Al0.875Mo0.125N [P63mc], random alloy; r2SCAN; volume 10.8 Å³/atom
Cu$_{5}$O$_{13}$Sc$_{5}$ [P1, triclinic]; r2SCAN; nearest neighbours (Cu–O) 1.82 Å; nearest neighbours (Sc–O) 2.05 Å
Au$_{3}$CaGa [Pa$\bar{3}$, cubic]; r2SCAN; calculated band gap 0.00 eV
GdV$_{x}$Ti$_{1-x}$O$_{3}$ (x = 0.625) [Pnma, orthorhombic], random substitutional alloy; r²SCAN+U; mixing energy -10.3 meV/atom; interaction parameter -0.219 eV per shared site; net spin moment 1.07 μB/atom; density 7.26 g/cm³; volume above Vegard's law 0.1 %